Simulation summary

Q: What does PET-MAD, harmonic, on a structure that the potential relaxed and DFT didn't give for cubic La₃Au₃Sb₄ (I4̄3d, cubic)?
A: The wavenumber of the lowest-lying q = 0 optical phonon computed with an ML potential (negative for an unstable mode) is 35 cm-1, the ML-potential frequency of the top Gamma-point phonon excluding the LO shift is 141 cm-1, the lowest cell-doubling zone-boundary phonon frequency (MLIP, imaginary modes shown as negative) is 33 cm-1, the wavenumber of the largest imaginary mode from a machine-learned force field (written as negative, 0 if absent) is 0 cm-1, the highest phonon wavenumber calculated with a machine-learning force field is 142 cm-1 and the ⟨ωph⟩ (ML potential) is 90 cm-1.